DFT results

the gas-phase dissociative ionization e⁻ + ZrCpCl → ZrCp⁺ + Cl + 2 e⁻ was studied in B2GP-PLYP-D3(BJ)//ωB97X-D3(BJ) (remark: not checked against measurements), where its thermodynamic energy threshold E_thr at 0 K equals 11.07 eV.
dissociative electron ionisation of an isolated C6F14 molecule giving neutral CF3CF2CF2CF2CF2CF2, F⁺ and 2 outgoing electrons (parent molecule: perfluorohexane) was studied in B2GP-PLYP-D3(BJ)//ωB97X-D3(BJ) (remark: this method's mean absolute error is over its lab check's limit), where its thermodynamic energy threshold E_thr at 0 K equals 22.54 eV.
Within r2SCAN-D4//ωB97X-D3(BJ), the gas-phase dissociative ionization e⁻ + LaCl2(SH) → LaCl2 + SH⁺ + 2 e⁻ (remark: not checked against measurements) is found to have a thermodynamic energy threshold E_thr at 0 K of 14.27 eV.
Within PBE0-D3(BJ)//ωB97X-D3(BJ), the gas-phase dissociative ionization e⁻ + Sn(nBu)Cl2 → Sn(nBu)Cl⁺ + Cl + 2 e⁻ (remark: not checked against measurements) is found to have a thermodynamic energy threshold E_thr at 0 K of 10.41 eV.
Within CCSD(T)//ωB97X-D3(BJ), the gas-phase dissociative electron attachment e⁻ + SiHClBrI → SiHBrI⁻ + Cl (remark: not checked against measurements) is found to have a thermodynamic energy threshold E_thr at 0 K of 1.83 eV.
Within ωB97M-V//ωB97X-D3(BJ), gas-phase NH2⁺ formation via e⁻ + Al(NH2)3 → Al(NH2)2 + NH2⁺ + 2e⁻ (remark: not checked against measurements) is found to have a thermodynamic energy threshold E_thr at 0 K of 15.81 eV.
Within PBE0-D3(BJ)//ωB97X-D3(BJ), the gas-phase dissociative ionization e⁻ + AsH(tBu) → AsH + tBu⁺ + 2 e⁻ (remark: not checked against measurements) is found to have a thermodynamic energy threshold E_thr at 0 K of 8.89 eV.
dissociative electron attachment to gas-phase GeF2Cl yielding GeF2⁻ + Cl was studied in B2GP-PLYP-D3(BJ)//ωB97X-D3(BJ) (remark: not checked against measurements), where its thermodynamic energy threshold E_thr at 0 K equals 0.87 eV.
the gas-phase ion-pair dissociation e⁻ + CF3CF2CH3 → CH3CFCF3⁺ + F⁻ + e⁻ (parent molecule: 1,1,1,2,2-pentafluoropropane) was studied in B2GP-PLYP-D3(BJ)//ωB97X-D3(BJ) (remark: not checked against measurements), where its thermodynamic energy threshold E_thr at 0 K equals 10.18 eV.
Within B2GP-PLYP-D3(BJ)//ωB97X-D3(BJ), the gas-phase dissociative ionization e⁻ + LaCl2(SMe) → LaCl2⁺ + SMe + 2 e⁻ (remark: not checked against measurements) is found to have a thermodynamic energy threshold E_thr at 0 K of 9.68 eV.
Within CCSD(T)//ωB97X-D3(BJ), the gas-phase dissociative electron attachment e⁻ + Et2S → CH3CHSCH2CH3⁻ + H (parent molecule: diethyl sulfide) (remark: not checked against measurements) is found to have a thermodynamic energy threshold E_thr at 0 K of 3.41 eV.
dissociative electron attachment to gas-phase SnHF yielding SnF⁻ + H was studied in B2GP-PLYP-D3(BJ)//ωB97X-D3(BJ) (remark: not checked against measurements), where its thermodynamic energy threshold E_thr at 0 K equals 1.41 eV.